1. diffusion of the Si self-interstitial along the coincidence interface of tetragonal MoSi2(110) with Ti(0001), commensurate 4:9 supercell, rotated 0.1°, with Ti strained 2.8%/2.5%: GGA-PBEsol (remark: the same calculation in r2SCAN missed its lab check; an idealized interface; metastable, as the host can rebuild around the defect; the defect probably lies lower away from the interface) migration barrier (along [-111]) 0.96 eV, migration barrier (in the plane, perpendicular to [-111]) 0.96 eV, migration barrier in the easiest direction minus the bulk's 0.55 eV, migration barrier in the easiest direction minus the bulk's, plus the segregation energy -4.66 eV
2. HfSiO4 [I41/amd], Ga migration by the interstitial mechanism, path: the lowest for long-range travel along one line, charge +3: GGA-PBEsol (remark: not checked against measurements) migration barrier 0.29 eV, migration volume (positive if pressure raises the barrier) 1.5 Å³, slope of the migration barrier with tensile biaxial strain in the (001) plane -55 meV/%, slope of the migration barrier with tensile strain under uniaxial stress along [100] -26 meV/%
3. hcp Ru [P63/mmc], C migration by the interstitial mechanism, path: the lowest for long-range travel along one line: RPBE migration barrier 1.40 eV
4. rutile GeO2 [P4_2/mnm, #136], migration of the Si_Ge–v_Ge pair, path: the lowest for long-range travel along one line, charge -4: GGA-PBEsol (remark: not checked against measurements) migration barrier 2.63 eV
5. Al adatom on the Al-terminated (100) surface of CsCl-type RuAl, bulk-terminated, minimum-surface-energy termination: r²SCAN (remark: this method missed its lab check on pure metals' adatoms; uses lower magnetic states in which it wasn't relaxed) migration barrier 0.41 eV, activation energy of diffusion, formation plus migration (stoichiometric crystal at 300 °C) 2.60 eV
6. diffusion of the O self-interstitial in bulk monoclinic ZrO2, q = -2 e: r²SCAN (remark: not checked against measurements; no finite-size charge correction) migration barrier 0.20 eV
7. diffusion of the Co vacancy along the coincidence interface of B20 CoSi(001) with TiN(001), surface cell ratio 4:9, misorientation 0°, ε1 = -2.4% and ε2 = -2.4% in TiN: RPBE (remark: the same calculation in r2SCAN missed its lab check; an idealized interface; not relaxed in its magnetic state; the interface was relaxed in a higher electronic state) migration barrier (along [100]) 1.85 eV, migration barrier (along [010]) 2.05 eV
8. fluorite-type CoSi2, H diffusing interstitially, path: the lowest for long-range travel: r²SCAN (remark: not checked against measurements) migration barrier 0.20 eV, migration volume (positive if pressure raises the barrier) 1.2 Å³, slope of the migration barrier with tensile biaxial strain in the (001) plane (minimum over orientations) -81 meV/%, slope of the migration barrier with tensile biaxial strain in the (001) plane (maximum over orientations) 128 meV/%, slope of the migration barrier with tensile strain under uniaxial stress along [100] (minimum over orientations) -91 meV/%, slope of the migration barrier with tensile strain under uniaxial stress along [100] (maximum over orientations) 40 meV/%
9. TiSi2 [Fddd, #70], V_Ti-V_Si divacancy, a < b < c: RPBE (remark: the same calculation in r2SCAN missed its lab check on diffusion in compounds; a lower path may exist) migration barrier (along a) 1.45 eV, activation energy of diffusion, formation plus migration (along a, stoichiometric crystal at 300 °C) 5.61 eV, migration barrier (along b) 1.45 eV, activation energy of diffusion, formation plus migration (along b, stoichiometric crystal at 300 °C) 5.61 eV, migration barrier (along c) 1.45 eV, activation energy of diffusion, formation plus migration (along c, stoichiometric crystal at 300 °C) 5.61 eV
10. Re2Al [I4/mmm, #139], substitutional Al on the Re sublattice paired with a single Re vacancy: RPBE (remark: the same calculation in r2SCAN missed its lab check on diffusion in compounds; a lower path may exist) migration barrier (along c) 4.11 eV, activation energy of diffusion, formation plus migration (along c, stoichiometric crystal at 300 °C) 6.92 eV
11. diffusion of the Si self-interstitial in bulk C11b MoSi2: RPBE (remark: not checked against measurements) migration barrier 0.38 eV
12. W [Pm-3n, #223], Cu diffusing interstitially: RPBE on r2SCAN geometries (remark: not checked against measurements; activation energies built on it missed their lab check) migration barrier (in all three dimensions) 0.53 eV
13. CaSi2 [R-3m, #166], missing Si atom (v_Si): r²SCAN (remark: this method missed its lab check on diffusion in compounds) migration barrier (in the basal plane) 0.36 eV, activation energy of diffusion, formation plus migration (in the basal plane, stoichiometric crystal at 300 °C) 1.35 eV
14. fcc Ir [Fm-3m, #225], migration of the Pd_Ir–v_Ir pair, path: the lowest for long-range travel: RPBE migration barrier 2.49 eV
15. diffusion of the B interstitial or interstitialcy along the Σ9 (221)[1-10] symmetric tilt grain boundary in diamond-cubic Si, q = 0 e: HSE06 (remark: not checked against measurements) migration barrier (along [1-10]) 1.38 eV, migration barrier (along [11-4]) 1.53 eV, migration barrier in the easiest direction minus the bulk's 1.06 eV, migration barrier in the easiest direction minus the bulk's, plus the segregation energy -0.15 eV
16. Ru2Al3 [I4/mmm, #139], native Al interstitial (Al_i): r²SCAN (remark: this method missed its lab check on diffusion in compounds; a lower path may exist; uses lower magnetic states in which it wasn't relaxed) migration barrier (along c) 1.93 eV, activation energy of diffusion, formation plus migration (along c, stoichiometric crystal at 300 °C) 7.22 eV
17. diffusion of the Al self-interstitial along the (101)[010] symmetric tilt grain boundary in θ-CuAl2: r²SCAN (remark: not checked against measurements; the defect's lowest form includes an antisite, and might come apart; a lower structure of the clean boundary exists) migration barrier (along [010]) 0.56 eV, migration barrier (along [-101]) 0.56 eV, migration barrier in the easiest direction minus the bulk's -0.33 eV, migration barrier in the easiest direction minus the bulk's, plus the segregation energy -1.10 eV
18. HfC [Fm-3m, #225], Cu diffusing interstitially: r²SCAN (remark: not checked against measurements) migration barrier (in all three dimensions) 1.49 eV, solution energy at the highest saddle (against bulk Cu) 6.94 eV
19. Ta2C [P-3m1, #164], W diffusing interstitially: HSE06 on r2SCAN geometries (remark: not checked against measurements; a hybrid on so coarse a k-mesh is unreliable in a metal) migration barrier (within the (001) plane) 3.12 eV
20. bixbyite In2O3, Mn diffusing interstitially, path: the lowest for long-range travel, charge +3: HSE06 (remark: depends on the cell's size; not checked against measurements) migration barrier 0.71 eV
21. anatase TiO2, Zr diffusing interstitially, path: the lowest for long-range travel, charge +4: HSE06 (remark: not checked against measurements) migration barrier 2.13 eV, migration volume (positive if pressure raises the barrier) -3.0 Å³, slope of the migration barrier with tensile biaxial strain in the (001) plane 21 meV/%, slope of the migration barrier with tensile strain under uniaxial stress along [100] (minimum over orientations) -116 meV/%, slope of the migration barrier with tensile strain under uniaxial stress along [100] (maximum over orientations) 133 meV/%
22. diffusion of the Si vacancy along the coincidence interface of Si-terminated CoSi2(111) with β-Si3N4(0001), matched at 4:1 surface cells, rotated by 0°, Si3N4 strained by -1.2% and -1.2%: RPBE (remark: the same calculation in r2SCAN missed its lab check; an idealized interface) migration barrier (along [-101]) 1.23 eV, migration barrier (along [1-21]) 1.23 eV, migration barrier in the easiest direction minus the bulk's -0.41 eV, migration barrier in the easiest direction minus the bulk's, plus the segregation energy -0.80 eV
23. surface Pd vacancy on Pd/Si-terminated Pd2Si(11-21) (Fe2P structure), surface atoms repositioned to the most stable arrangement identified in the cell of the ideal termination: r²SCAN (remark: this method missed its lab check on pure metals' adatoms; the crystal distorts easily, so it may depend on the cell; the path runs obliquely to this direction) migration barrier (along [11-2]) 1.00 eV, activation energy of diffusion, formation plus migration (along [11-2], stoichiometric crystal at 300 °C) 1.67 eV, migration barrier (across [11-2]) 1.00 eV, activation energy of diffusion, formation plus migration (across [11-2], stoichiometric crystal at 300 °C) 1.67 eV
24. diffusion of the Si self-interstitial along the (101) twin boundary in MnP-type NiSi: GGA-PBEsol (remark: not checked against measurements) migration barrier (along [-101]) 0.21 eV
25. diamond-cubic Ge, Ca diffusing interstitially, path: the lowest for long-range travel, charge +2: GGA-PBEsol migration barrier 1.34 eV
26. monoclinic Ga2O3, migration of the Sc_Ga–v_Ga pair, path: the lowest for long-range travel along one line, charge -3: r²SCAN (remark: depends on the cell's size; not checked against measurements) migration barrier 1.92 eV
27. NbN [P-6m2], Al migration by the vacancy mechanism, on N's site, paired with a vacancy of N: HSE06 on r2SCAN geometries (remark: not checked against measurements; an upper bound; a hybrid on so coarse a k-mesh is unreliable in a metal; activation energies built on it missed their lab check) migration barrier (within the (001) plane) 3.61 eV
28. the Li adatom on Al/Li-terminated L12 Al3Li(110), top atoms shifted to the lowest form found in the cut's own cell: GGA-PBEsol (remark: the same calculation in r2SCAN missed its lab check on pure metals' adatoms; this form of the face wouldn't be stable in equilibrium) migration barrier (along [001]) 0.50 eV, migration barrier (across [001]) 0.50 eV
29. zinc blende GaAs, Na diffusing interstitially, path: the lowest for long-range travel, charge +1: GGA-PBEsol migration barrier 0.94 eV
30. Ti adatom on D0_22 Al3Ti(103) (Al-terminated), bulk-terminated, minimum-surface-energy termination: GGA-PBEsol (remark: the same calculation in r2SCAN missed its lab check on pure metals' adatoms; its lowest form is Ti on Al's site plus Al adatom; may include the magnetism of the slab's underside; uses lower magnetic states in which it wasn't relaxed; this ideal face wouldn't be stable in equilibrium) migration barrier (along [010]) 1.25 eV, activation energy of diffusion, formation plus migration (along [010], stoichiometric crystal at 300 °C) 2.24 eV, saddle-point energy relative to the unreconstructed defect (along [010]) 0.66 eV
31. Ta2N [P-31m, #162], Cu diffusing interstitially: optB86b-vdW on r2SCAN geometries (remark: not checked against measurements) migration barrier (within the (001) plane) 1.78 eV, migration barrier (in all three dimensions) 3.17 eV, solution energy at the highest saddle (against bulk Cu) 5.99 eV
32. HfN [Fm-3m], Na migration by the vacancy mechanism, on Hf's site, paired with a vacancy of Hf: r²SCAN (remark: not checked against measurements; activation energies built on it missed their lab check) migration barrier (in all three dimensions) 4.16 eV, top of the highest hop in which the guest moves (above the lowest guest-vacancy pair) 2.58 eV